Calculated properties

formula & case & method & remark & minimum Mo–Mo bond length [Å] & longest Mo-Mo bond distance [Å] & interatomic distance of the Mo-Al bond (substrate to adsorbate) [Å] \\
\hline
bare Mo(110) & surface Mo atom (bonded to 10 Mo, and to Al of the adsorbate; 0.1 Å below the adsorbate-free surface's top heavy atom; one of 2 alike) beside reacted AlMe2(OiPr) (split into C4H10AlO (on Mo) and CH3 (on Mo)), coverage 0.89 per nm² & r²SCAN+rVV10 & other products may be lower & 2.57 & 3.24 & 2.62 \\